formula; system; method; tilt of the defect O atom's oscillation direction away from the c-axis [deg]
4H-SiC; interstitial hydrogen adjacent to interstitial oxygen, 4H polytype, charge +1, Cs symmetry, local vibrational mode: the 7th highest of 7, in a phonon gap; DFT-r2SCAN; 14